Simulation summary

When Y3C2 (space group P-3m1) is calculated with DFT (PBEsol), the density of states N(E) averaged over approximately E_F ± 0.2 eV is 0.448 states/eV per atom.

When IrPd3Al4 (space group R3) is calculated with hybrid DFT (HSE06), the density of states N(E) averaged over approximately E_F ± 0.4 eV is 0.322 states/eV per atom.

When Nb substituting for V in A15 V3Pt (space group Pm-3n) (1 in 24) is calculated with hybrid DFT (HSE06) (remark: doubtful: it includes the strain energy of another functional's geometry), the ΔE_sub is 0.30 eV.

We ran DFT (r2SCAN) on the point defect Sn_Pb^0 (next to 6 S) in Pb4SnS4Se (space group C2/m) (30-atom simulation cell) and found that its average nearest-neighbor outward relaxation at the defect site is -0.045 angstrom.